First-principles data

## scheelite-type BaWO4 [I41/a]
r²SCAN, of the electrons alone, at long wavelengths results
birefringence: 0.000
refractive index: 1.808
observed: refractive index = 1.84 (tetragonal, at 1064 nm)

## samarium chromite [Pnma, #62]
HSE06, on the structure from r²SCAN, of the electrons alone, at long wavelengths results
birefringence: 0.025
refractive index: 2.172

## holmium orthovanadate [I41/a, #88]
r²SCAN, of the electrons alone, at long wavelengths results
birefringence: 0.100
refractive index: 2.158

## perovskite barium tin oxide
r²SCAN, of the electrons alone, at long wavelengths results
birefringence: 0.000
refractive index: 2.085
observed: refractive index = 2.07 (single crystal, at 800 nm, melt-grown, ellipsometry)

## alpha-lanthanum metaborate
HSE06, of the electrons alone, at long wavelengths results
birefringence: 0.098
refractive index: 1.739
observed: refractive index = 1.798 (monoclinic, single crystal, at 589 nm, greatest principal value)

## MgCrO4 [C2/m]
r²SCAN, of the electrons alone, at long wavelengths results
birefringence: 0.053
refractive index: 1.838

## BaCa(O2)2 [P-1]
r²SCAN, of the electrons alone, at long wavelengths results
birefringence: 0.106
refractive index: 1.821

## hafnium molybdate [C2/m, #12]
r²SCAN, of the electrons alone, at long wavelengths results
birefringence: 0.172
refractive index: 2.028

## tetragonal inverse spinel zinc germanate
HSE06, of the electrons alone, at long wavelengths results
birefringence: 0.001
refractive index: 1.920
observed: Zn2GeO4 (R-3): refractive index = 1.769 (at 589 nm, middle principal value)